Calculated properties

Crystal & Space group & Case & Method & Remark & Result \\
\hline
Bi₄O₁₁V₂ & P1̄, #2 & neutral vanadium on the Bi site (site 2 of 2), calculated in a cell of 34 atoms & hybrid DFT (HSE06) & - & calculated largest eigenvalue gap in the neighborhood of the Fermi level 2.912 eV; calculated energy of the lowest unoccupied state relative to the highest occupied state 2.912 eV; total spin moment m_s of the cell 2 Bohr magnetons \\
Ge₄SiSn & P1, #1 & Sn_Ge[0] defect (site 3 of 8), 24-site supercell, all Δμ = 0 relative to the elemental phases & DFT-PBEsol & - & formation enthalpy 0.12 eV \\
Cu₄O₃ & I4₁/amd, #141 & P_Cu defect (4-fold site), site fraction 1/16 & hybrid DFT (HSE06) & - & total spin moment m_s of the cell 4 Bohr magnetons; largest on-site spin moment 0.682 Bohr magnetons \\
AgAu₂Ca₂In₃Y & Amm2, #38 & - & MGGAC & doubtful & DOS within ~0.2 eV of E_F 0.506 states/eV per atom \\
3R-silver aluminate & - & (101̄0) surface, 6.7 Å thin film & AM05 & doubtful: it includes the strain energy of another functional's geometry & surface formation energy 2.56 J/m^2 \\
4H-zinc sulfide & - & Ca_Zn defect (site 2 of 2), site fraction 1/16 & AM05 & doubtful: it includes the strain energy of another functional's geometry & energy of substitution -1.39 eV \\
Pt₂S₁₀Sn₃ & P3̄m1, #164 & Snᵢ[0] defect, calculated in a cell of 45 atoms & r2SCAN0 & doubtful & total spin moment m_s of the cell 0.500 Bohr magnetons; largest on-site spin moment 0.048 Bohr magnetons \\
Ti12PtIn3 & P4/mmm & neutral Ti vacancy (site 2 of 5), 32-atom cell & DFT (r2SCAN) & - & average outward breathing displacement of the defect's nearest neighbours 0.058 Å; largest displacement magnitude among host-lattice atoms 0.231 Å \\
chromium diarsenide & Pnn2, #34 & Cuᵢ[0] defect, calculated in a cell of 36 atoms & DFT (r2SCAN) & doubtful & total spin moment m_s of the cell 0.434 Bohr magnetons; largest on-site spin moment 2.644 Bohr magnetons \\
GaY₃Zn₂ & P3̄m1, #164 & (112̄0) surface, 10.0 Å thin film & DFT (r2SCAN) & - & surface formation energy 1.17 J/m^2 \\
ordered GaAs₀.₆Sb₀.₄ & I4̄m2, #119 & Ga_As[0] defect (site 1 of 2), 30-site supercell, all Δμ = 0 relative to the elemental phases & DFT-PBEsol & - & formation enthalpy 1.66 eV \\
Al₄MgY & Immm, #71 & (100) surface, 6.7 Å thin film & DFT (LDA) & - & calculated bandgap energy 0.00 eV \\